Computed values

HfSSe (P3m1), -3% biaxial strain in the (0001) plane by PET-MAD-S 1.6+D3(BJ) (machine-learned potential) → strain energy per atom 20.38 meV atom⁻¹, ⟨σ_∥⟩ (tension positive) -4.762 GPa
Mo2Ru3Al2Rh (Amm2) by DFT (PBEsol) → bulk modulus K 251 GPa
NiCuIn (Amm2) by DFT (PBEsol) → volume 15.8 Å3/atom
MgHg5Se4Te2 (P31m, trigonal) by r2SCAN meta-GGA → volume 30.9 Å3/atom
MoW3Ir2Cu2 (C222, orthorhombic) by vdW-DF-C09 (remark: doubtful: it includes the strain energy of another functional's geometry) → ΔE_f 0.12 eV per atom
Al2Te3 (I4_1md, tetragonal) by PET-OMAD-S (machine-learned potential) → ΔE_f -0.36 eV per atom; vs experiment: Al2Te3 (phase not stated): formation enthalpy -78 kcal/mol (298 K, combustion microbomb calorimetry)
K3RbGe2As4 (Cm, monoclinic), ε_[100] = -2%, uniaxial by DFT (PBEsol) → volume 30.6 Å3/atom
V2MoWO10 (P-4, tetragonal) by r2SCAN+D3(BJ) (remark: not the ground state; doubtful) → harmonic mean of the directional hole effective masses 2.975 m_e